At the DFT-PBEsol level, interstitial C at a Σ17 61.9° (1 -5 5)/(-7 -1 1) asymmetric GB in bcc Mo (stability rank 7 (of 64 sites, from the most stable down) by ML interatomic potential, 0.71 solute atoms per nm² of area) (remark: not checked against measurements) shows a segregation energy, E_seg = E(segregated) − E(most stable site in bulk Mo) of -1.63 eV.